DFT results

formula; symmetry; case; theory; remark; result
gaseous CFClBr; -; name: bromochlorofluoromethyl radical; CCSD(T)//ωB97X-D3(BJ); not checked against measurements; "vertical IE 8.97 eV; vertical electron affinity 0.80 eV; EA (adiabatic) 2.24 eV; vertical photodetachment energy of the anion 3.42 eV"
gas-phase reaction Ti(CH3CH(CH3)O)4 → TiH(CH3CH(CH3)O)3 + CH3C(CH3)O; -; -; ωB97M-V//PBE0-D3(BJ); not checked against measurements; 298 K enthalpy of reaction 193.8 kJ/mol
the gas-phase dissociative ionization e⁻ + InMe2(SiMe3) → InMe(SiMe3)⁺ + CH3 + 2 e⁻; -; -; PBE0-D3(BJ)//ωB97X-D3(BJ); not checked against measurements; thermochemical threshold at 0 K 7.90 eV
Si2 Ti1; Fddd, No. 70; unsupported 0.64-nm-thick nanosheet with (001) faces, made, slab of 3 atomic planes plus an ordered array of 5.1 nitrogen adatoms per nm² on the upper face, indexed with a shortest and c longest; PBEsol on rescaled r²SCAN geometries; this method missed its lab check on elements' work functions; work function Φ averaged over both faces 4.08 eV
gaseous Ru(CO)2; -; name: dicarbonylruthenium; binary-encounter-Bethe (BEB) theory on Hartree-Fock orbitals with an ωB97M-V threshold; "not checked against measurements; Hartree-Fock's electronic state may differ from DFT's"; "maximum of the total ionization cross section σ_ion(E) for electron collisions 11.6 Å²; position of the maximum in the electron ionisation cross-section 84 eV"
gas-phase reaction Y(iPr)3 → YH(iPr)2 + propene; -; -; PBE0-D3(BJ); -; "imaginary frequency of the transition state (absolute value) 381 cm⁻¹; transition-state C-H bond length (bond being broken) 1.914 Å; transition-state Y-C bond length (bond being broken) 2.522 Å; d(Y-H) of the forming bond in the transition state 2.031 Å"
an O vacancy with added H near the interface of amorphous HfO2 on amorphous InGa3Zn2O8; -; 1.0 Å into the amorphous HfO2 from interface 1; r2SCAN meta-GGA; "one site in one model; not checked against measurements"; Eb(H) at constant q = +1 (vs. free H atom, Eb > 0 means bound) 3.67 eV
Mo(N(CH3)2)4 adsorbed on Si-terminated tetragonal MoSi2(112) precovered with 3.6 N(CH3)2 per nm²; -; 1.65 nm² cell; r²SCAN+rVV10//rev-vdW-DF2; "the same calculation in rev-vdW-DF2 missed its lab check on clean surfaces; an adsorbed state may be short-lived; it binds differently on the clean surface"; shift in adsorption energy vs. the clean surface (positive if weaker) 1.08 eV
Pt_2 on hydroxylated α-Al2O3(0001) (15.3 bridging OH nm⁻²); -; energetically best arrangement flat on the substrate; r²SCAN+rVV10; -; "r_min(Pt-Pt) within the cluster 2.44 Å; d_min(O_surf) 2.10 Å; Bader net charge on the supported cluster (positive = electron-deficient) -0.17 e; total Hirshfeld spin moment of the cluster 1.8 μ_B; binding energy of the cluster to the surface, relative to the free cluster in the same frozen geometry (positive if bound) 1.49 eV"
regular Si atom (as a self-trapping site) near the interface of HfO2/SiO2 on Si0.75Ge0.25(001) strained to Si; -; 0.9 Å into the amorphous SiO2 from interface 3, the second interface of SiO2 with HfO2, at a site bonded to 4 O, Fermi level at the VBM of Si0.75Ge0.25; HSE06 hybrid DFT; "one site in one model; not checked against measurements"; formation energy relative to the as-built neutral site at charge 0 0.00 eV
O adatom on a freestanding SnO monolayer; -; -; HSE06 hybrid DFT; such values missed their lab check; "transition level ε(2+/0) measured from the VBM 0.62 eV; transition level ε(2+/0) measured down from the CBM 3.37 eV; Fermi-level position of the +2/0 charge-state transition, with the vacuum level as zero -5.48 eV; transition level ε(0/2-) measured from the VBM 2.60 eV; transition level ε(0/2-) measured down from the CBM 1.40 eV; Fermi-level position of the 0/-2 charge-state transition, with the vacuum level as zero -3.50 eV"
AlN:Lu (16.7 cat%), layered hexagonal structure with the layers fixed flat; -; film constrained in plane to the (0001) net of the wurtzite phase, equibiaxial strain 0%, alloy modeled by one Al40Lu8N48 SQS; r²SCAN+rVV10; not checked against measurements; total energy difference with respect to the wurtzite-phase film 381.4 meV per formula unit
addition reaction VOCl3 + CH3OH → V(CH3O)(OH)Cl3 in the gas phase; -; -; PW6B95-D3(BJ)//ωB97X-D3(BJ); not checked against measurements; H(products) − H(reactants) at 298 K 39.3 kJ/mol
the transition state of the gas-phase oxidative addition Ru(chd)(CO)2 + HCl → RuH(chd)Cl(CO)2; -; "singlet path, step 2 of 2; chd: 1,3-cyclohexadiene"; ωB97X-D3(BJ); -; "modulus of the imaginary frequency ω‡ 725 cm⁻¹; sum of Hirshfeld charges on the atoms of the first reactant 0.19 e"
F segregated at the Σ7 (321)[-111] symmetric tilt grain boundary in fcc Ir; -; solute coverage of one atom per 0.83 nm²; DFT (PBEsol); only its sign in r2SCAN was checked against measurements; Rice-Wang ΔW_sep per solute, most favorable free-surface site on either side of the fracture (< 0 embrittling) -3.47 eV
amorphous mixed oxide of indium, gallium and zinc in the atomic proportions 4:1:1; -; "O atom (bonded to 4 In; 2.94 Å from the defect) at an O vacancy holding one H (charge +1; as H on metal; the missing O was bonded to 2 In and 1 Ga; nearest metals In at 2.0 Å, In at 2.2 Å, Ga at 2.9 Å, In at 3.3 Å and In at 3.9 Å)"; r2SCAN meta-GGA; "such values missed their lab check; a learned potential made the glass; includes a lasting rearrangement of the glass"; "oxygen-17 quadrupolar coupling C_Q -2.02 MHz; η (EFG) 0.80"
F–Ba pair (neutral atoms, isolated); -; b = 0 trajectory on the lowest electronic state found, as a function of relative translational energy; scalar-relativistic LDA; not checked against measurements; "closest-approach distance at 1 eV 1.479 Å; closest-approach distance at 3 eV 1.433 Å; closest-approach distance at 10 eV 1.318 Å; closest-approach distance at 30 eV 1.151 Å; closest-approach distance at 100 eV 0.935 Å; closest-approach distance at 300 eV 0.723 Å"
B–Fe pair (neutral atoms, isolated); -; lowest-lying state found, rV(r)/(Z_1Z_2) in atomic units; scalar-relativistic r²SCAN; not checked against measurements; "screening function Φ(R = 0.35 Å) 0.142; screening function Φ(R = 0.4 Å) 0.115; screening function Φ(R = 0.45 Å) 0.0950; screening function Φ(R = 0.5 Å) 0.0780; screening function Φ(R = 0.6 Å) 0.0509; screening function Φ(R = 0.7 Å) 0.0324"
Ge–As pair (neutral atoms, isolated); -; lowest-lying state found, measured from the free-atom dissociation limit; scalar-relativistic Hartree-Fock; not checked against measurements; interaction energy at a separation of 2 Å -0.114 eV
anatase TiO2; I41/amd, No. 141; In_i, in the most stable geometry along its diffusion pathway; HSE06 hybrid DFT; not checked against measurements; "relaxation volume for q = +3, EF at the VBM 25.2 Å³; relaxation volume for q = +3, EF at the CBM 24.6 Å³"
rhombohedral Ni3Se2; R32; r2SCAN structure; r2SCAN meta-GGA; -; "Sharvin conductance per unit area through the (0001) plane 0.386 ×10¹⁵ S/m²; Sharvin conductance per unit area through the (10-10) plane 0.409 ×10¹⁵ S/m²; Sharvin conductance per unit area through the (11-20) plane 0.407 ×10¹⁵ S/m²; Sharvin conductance per unit area through the (10-11) plane 0.414 ×10¹⁵ S/m²"
clean Cu(111); -; reaction OctSH → SH* + C8H17* (OctSH = 1-octanethiol), 10 Pa gas pressure, 1.48 nm² cell; transition-state theory on r²SCAN+rVV10; "this method missed its lab check on sticking probabilities; the product can fall back, so it assumes a further step that takes 1 s; with estimated vibrations"; "log10 of the site-normalised net rate (s⁻¹) at 150 °C, parallel reactions not considered 1.0; log10 of the site-normalised net rate (s⁻¹) at 250 °C, parallel reactions not considered 0.6; log10 of the site-normalised net rate (s⁻¹) at 350 °C, parallel reactions not considered -1.3; log10 of the site-normalised net rate (s⁻¹) at 450 °C, parallel reactions not considered -3.3"
Ba1 Mg1 Si1; P4/nmm, No. 129; crystal structure from r2SCAN; HSE06 hybrid DFT; its Fermi surface is small, so slight doping could change this greatly; "product of bulk resistivity and electron mean free path for current along a, with constant mean free path 146 ×10⁻¹⁶ Ω m²; ρ₀λ product along c (constant mean free path approximation) 345 ×10⁻¹⁶ Ω m²; ρ×λ figure of merit (constant mean free path, from the isotropic average of the conductivity tensor) 181 ×10⁻¹⁶ Ω m²"
tetragonal P42/nmc Hf0.5Zr0.5O2 with La and P substituting 6.25% and 6.25% of the cations, respectively; -; cell and ions relaxed to zero stress, single Hf14Zr14La2P2O64 SQS cell; r²SCAN+rVV10; "the tetragonal cell is distorted, and is tetragonal only on average; the cell is held, and may deform if free"; "Born effective charge Z* of La (average) 4.27 e; Born effective charge Z* of Hf (average) 5.27 e; Born effective charge Z* of Zr (average) 5.34 e; Born effective charge Z* of P (average) 4.07 e; Born effective charge Z* of O (average) -2.58 e"